Calculated properties

At the HSE06 ΔSCF on r2SCAN geometries level, an O atom (neighbours Ga at 1.84 Å (which has 4 O), Ga at 2.09 Å (5 O), Zn at 2.25 Å (5 O), In at 2.25 Å (6 O)) in amorphous InGaZnO4 (defect-free, quenched sample 1) (remark: not checked against measurements; a learned potential made the glass) shows an O 1s chemical shift in binding energy, referenced to the average of all O sites in the defect-free film of -0.22 eV.
At the r2SCAN ΔSCF level, an O atom (bonded to 4 Hf at 2.12 to 2.25 Å; 4.4 Å into the monoclinic HfO2(010) from the electrode's outer plane) in a stack of W(110)/m-HfO2(010)/W(110) MIM structure with 5.6 added oxygen atoms per nm² (remark: atoms' shifts narrowly missed their lab check; one small model of the interface; the shift's zero is unsure by a few tenths of an eV) shows an O 1s BE shift (reference: mean peak position in monoclinic HfO2(010), 3–5.5 Å from the metal) of 0.36 eV.
At the PBEsol ΔSCF on HSE06 geometries level, an O atom (bonded to 1 Al at 1.88 Å and 2 Hf at 2.05 to 2.16 Å; 2.8 Å from the defect's centre; 1.7 Å into the amorphous HfO2 from the interface) at an O vacancy (charge +2; 3.1 Å into the amorphous HfO2 from the interface) in a stack of HfO2 on Al2O3 (both amorphous) (remark: atoms' shifts narrowly missed their lab check; one small model of the interface) shows an O 1s CLS vs. mean BE inside defect-free a-HfO2 of 1.21 eV, an initial-state contribution to the O 1s core-level shift relative to the mean line position inside defect-free amorphous HfO2 of 0.91 eV and a final-state shift ΔEFS(O 1s) vs. the mean line inside a-HfO2 without the defect of 0.30 eV.
According to r2SCAN ΔSCF on HSE06 geometries, an O atom (bonded to 3 Hf at 2.07 to 2.10 Å; 2.8 Å from the defect's centre; 3.2 Å into the monoclinic HfO2 from the interface) at an O vacancy with added 2 H (charge 0; 1.2 Å into the monoclinic HfO2 from the interface) in a stack of (001)-oriented monoclinic HfO2 on amorphous SiO2 (remark: atoms' shifts narrowly missed their lab check; one small model of the interface) has an O 1s binding energy shift with respect to the same atom without the defect of -0.07 eV.
According to HSE06 ΔSCF on r2SCAN geometries, the V_O defect in HfZrO4 (HZO) (Pc) (polar orthorhombic phase, Hf and Zr in alternate (001) planes, charge -2, on the O site with 2 Hf at 2.13 to 2.25 Å and 2 Zr at 2.13 to 2.26 Å, atom: O with 1 Hf at 2.08 Å and 2 Zr at 2.11 to 2.23 Å, 4.2 Å from the defect) (remark: such values missed their lab check) has an O 1s core-level shift relative to the same site in the perfect crystal of -0.71 eV and an O 1s core-level binding energy shift relative to the average over O sites in the perfect crystal of -0.94 eV.
According to LAK ΔSCF on r2SCAN geometries, an added O atom (bonded to 4 Ta at 2.02 to 2.05 Å; 3.3 Å into the electrode from the electrode's outer plane) at interstitial O (3.3 Å into the electrode from the electrode's outer plane) in a stack of amorphous Al2O3 layer between (001)-oriented TaN electrodes with an additional 4.8 oxygen atoms per square nanometre (remark: atoms' shifts narrowly missed their lab check; one small model of the interface; the stack has a lower, rebuilt form; includes a wider rearrangement of the stack; the shift's zero is unsure by a few tenths of an eV; includes this model's interface dipole) has an O 1s binding energy shift with respect to the average in defect-free amorphous Al2O3 at 3–5.5 Å from the metal of -0.96 eV.
According to HSE06 ΔSCF on r2SCAN geometries, an O atom (neighbours Ga at 1.88 Å (which has 4 O), Ga at 1.93 Å (5 O), Zn at 1.93 Å (4 O)) in a-In–Ga–Zn–O with cation ratio In:Ga:Zn = 1:3:2 (quenched structure 1, no defects) (remark: not checked against measurements; a learned potential made the glass) has an O 1s chemical shift in binding energy, referenced to the average of all O sites in the defect-free film of 0.46 eV.
According to PBEsol ΔSCF on r2SCAN+rVV10 geometries, an O atom (bonded to H and C, and to Ru of the surface) of intact adsorbed CF3COOH on bare, unpassivated (110) RuAl (at a coverage of 1.00/nm²) (remark: not checked against measurements) has an O 1s core-electron binding energy shift (ΔCEBE) from the O with bonded neighbours H and C in CF3COOH vapour, once the pre-adsorption work function is added to the surface value of -3.06 eV.
According to HSE06 ΔSCF on r2SCAN+rVV10 geometries, an O atom (in C9H17HfN2O3; bonded to O and C; accepting an H bond from O) of the adsorbed product of the step O-Hf(C5H5)(NMe2)2* + O3 → O-Hf(C5H5)(NMe2)(NMeCH2-OOOH)* (earlier: HfCp(NMe2)3 binds at O-H and loses NMe2 as HNMe2) on (101) surface of α-cristobalite SiO2 with a single-silanol density of 4.9 nm⁻² (at a coverage of 0.61/nm²) (remark: not checked against measurements; the product may have lower forms; less sure, as electrons probably drifted into a level that the hole pulls down) has an O 1s binding energy minus that of O bonded to O in gaseous O3 of -2.44 eV.
At the HSE06 ΔSCF level, an O atom (bonded to 2 Si at 1.61 to 1.62 Å with an angle of 161°; 2.6 Å from the defect's centre; 1.2 Å into the amorphous Si4O5N2 from the interface) at interstitial O (charge 0; 0.9 Å into the Si from the interface) in a stack of Si4O5N2 on Si(001) (remark: atoms' shifts narrowly missed their lab check; one small model of the interface) shows an O 1s CLS vs. mean BE inside defect-free a-Si4O5N2 of -0.44 eV.
At the PBEsol ΔSCF on HSE06 geometries level, an O atom (bonded to 1 Al at 1.84 Å, 1 Zn at 2.04 Å and 2 In at 2.23 to 2.49 Å; 3.9 Å from the defect's centre; 0.2 Å into the amorphous InGaZn4O7 from the interface) at an O vacancy with added 2 F (charge 0; 0.9 Å into the amorphous Al2O3 from the interface) in a stack of amorphous Al2O3 on amorphous InGaZn4O7 (remark: atoms' shifts narrowly missed their lab check; one small model of the interface) shows an O 1s CLS vs. mean BE inside defect-free a-InGaZn4O7 of 0.30 eV, an initial-state contribution to the O 1s core-level shift relative to the mean line position inside defect-free amorphous InGaZn4O7 of 0.09 eV and a final-state shift ΔEFS(O 1s) vs. the mean line inside a-InGaZn4O7 without the defect of 0.21 eV.
At the r2SCAN ΔSCF on HSE06 geometries level, an O atom (bonded to 1 Sn at 2.06 Å, 1 Zn at 2.22 Å and 2 In at 2.25 to 2.40 Å; bonded to the added Sn; 4.5 Å into the amorphous In3GaZn2O8 from the interface) at Sn on In's site with added H (charge +2; 4.4 Å into the amorphous In3GaZn2O8 from the interface) in a stack of HfO2 on In3GaZn2O8 (both amorphous) (remark: atoms' shifts narrowly missed their lab check; one small model of the interface) shows an O 1s binding energy shift with respect to the same atom without the defect of 0.67 eV.
At the HSE06 ΔSCF level, an O atom (bonded to 4 Zr at 2.12 to 2.29 Å; 4.4 Å into the amorphous ZrO2 from the interface) in a stack of amorphous ZrO2 on amorphous Al2O3 (remark: atoms' shifts narrowly missed their lab check; one small model of the interface) shows an O 1s core-level shift with respect to the mean binding energy in the a-ZrO2 interior of 0.31 eV.
At the r2SCAN ΔSCF level, an O atom (neighbours Ga at 1.84 Å (which has 4 O), Ga at 1.88 Å (5 O), Ga at 1.95 Å (3 O); 3.14 Å from the defect) at an O vacancy holding one H (charge -1; as H on metal; the missing O was bonded to 3 Ga; nearest metals Ga at 1.6 Å, Ga at 1.6 Å, Ga at 2.1 Å, Ga at 3.3 Å and Ga at 3.4 Å) in amorphous Ga2O3 (remark: not checked against measurements; a learned potential made the glass; metals trap two of the electrons, and in HSE06 such forms are almost never as stable as charge +1; without the cell's charged background, about 0.2 eV higher per unit of positive charge) shows an O 1s chemical shift in binding energy, referenced to the average of all O sites in the defect-free film of 0.42 eV.
According to r2SCAN ΔSCF on HSE06 geometries, an O atom (bonded to 3 Al at 1.76 to 1.88 Å; 3.8 Å into the amorphous Al2O3 from the SiO2/Al2O3 interface nearest the channel's lower face) in a stack of Al2O3/SiO2 (IL)/Si(001) (remark: atoms' shifts narrowly missed their lab check; one small model of the interface; includes this model's interface dipole) has an O 1s photoelectron peak shift in binding energy, zeroed at the mean line within the amorphous SiO2 film on the channel's upper side of -0.99 eV.
At the HSE06 ΔSCF level, an O atom (bonded to 1 H at 1.02 Å, 1 Si at 1.67 Å and 1 In at 2.14 Å; bonded to the added H; 1.3 Å into the amorphous SiO2 from the interface) at an O vacancy with added 2 H (charge +4; 0.8 Å into the amorphous SiO2 from the interface) in a stack of SiO2 on InGaZnO4 (both amorphous) (remark: atoms' shifts narrowly missed their lab check; one small model of the interface; includes a wider rearrangement of the stack; the passivant doesn't stay bonded at the defect) shows an O 1s binding energy shift with respect to the same atom without the defect of 4.45 eV.